Calculated properties

1. VWNi2B2 (Pmn21, No. 31), (120) facet, treated as non-magnetic: r²SCAN surface energy σ 3.01 J/m2
2. Ag2ZnSnTe2S2 (Fmm2), (001) surface: r2SCAN+rVV10 surface energy σ 0.48 J/m2
3. TaW2Mo (P1, No. 1), (201) facet: r²SCAN surface energy σ 3.28 J/m2
4. BaSrMgWO6 (F-43m), (100) surface: r²SCAN surface energy σ 1.27 J/m2
5. Cd3(BO3)2 (cadmium orthoborate) (R-3c, No. 167), (01-12) facet: r²SCAN surface energy σ 0.38 J/m2
6. Mg26TiO27 (Fm-3m, No. 225), (100) facet: r²SCAN surface energy σ 1.09 J/m2
7. Mn3N (P6322), (11-22) surface: r²SCAN surface energy σ 1.59 J/m2
8. YPt2B (P6222, No. 180), (10-11) facet: r²SCAN surface energy σ 1.84 J/m2